1. InAgGeS₄ [I-4]: r²SCAN shifted to the HSE06 gap calculated excess of the optical onset over the energy gap 0.13 eV, absorption threshold for vertical transitions at α = 10 μm⁻¹ 3.45 eV, linear absorption coefficient (direct transitions, 589 nm) 0.00 per μm, ideal solar cell efficiency for a 0.5 μm thick absorber with direct absorption only 8.4 %
2. strontium lead sulfide SrPb₂S₃ [Immm]: r²SCAN+rVV10 shifted to the HSE06 gap calculated excess of the optical onset over the energy gap 0.18 eV, absorption threshold for vertical transitions at α = 10 μm⁻¹ 2.41 eV, linear absorption coefficient (direct transitions, 589 nm) 0.56 per μm, ideal solar cell efficiency for a 0.5 μm thick absorber with direct absorption only 17.8 %
3. RaThBi2 [R-3m]: r²SCAN+rVV10 shifted to the HSE06 gap calculated excess of the optical onset over the energy gap 0.56 eV, absorption threshold for vertical transitions at α = 10 μm⁻¹ 1.02 eV, linear absorption coefficient (direct transitions, 589 nm) 36 per μm, ideal solar cell efficiency for a 0.5 μm thick absorber with direct absorption only 2.7 %
4. silicon ditelluride [P2₁/c]: r²SCAN+rVV10 shifted to the HSE06 gap calculated excess of the optical onset over the energy gap 0.45 eV, absorption threshold for vertical transitions at α = 10 μm⁻¹ 2.38 eV, linear absorption coefficient (direct transitions, 589 nm) 2.7 per μm, ideal solar cell efficiency for a 0.5 μm thick absorber with direct absorption only 18.9 %